[rev-vdW-DF2] bare rutile SnO2(110), ordered monolayer of C6H6O (R-OH → RO* + H*, R = phenyl, H* on a surface anion), 3.11 molecules per nm², 2 per cell (remark: sensitive to the slab's thickness): mean number of bonds to the surface = 1 per molecule, mean bond length from the molecule's O to the surface's Sn = 2.10 Å
[rev-vdW-DF2] clean Ag(111) single-crystal surface, ordered monolayer of the sulfonic acid C6H6O3S (R-SO3H → RSO3* + ½ H2, R = phenyl), molecular coverage 4.63 nm⁻², 2 per periodic cell: mean number of bonds to the surface = 3 per molecule, mean bond length from the molecule's O to the surface's Ag = 2.30 Å
[rev-vdW-DF2] uncoated GaN(101̄0) substrate, ordered monolayer of the phosphonic acid C6H7O3P (R-PO(OH)2 → RPO3H* + H*, R = phenyl, H* on a surface anion), molecular coverage 3.04 nm⁻², 1 per periodic cell (remark: protons moved, so the layer isn't quite the equation's product): mean number of bonds to the surface = 2 per molecule, mean bond length from the molecule's O to the surface's Ga = 1.85 Å
[rev-vdW-DF2] bare NiAl(110), ordered monolayer of the carboxylic acid C7HF5O2 (R-COOH → RCOO* + ½ H2, R = pentafluorophenyl), 4.33 molecules per nm², 2 per cell: mean number of bonds to the surface = 2 per molecule, mean bond length from the molecule's O to the surface's Al = 1.90 Å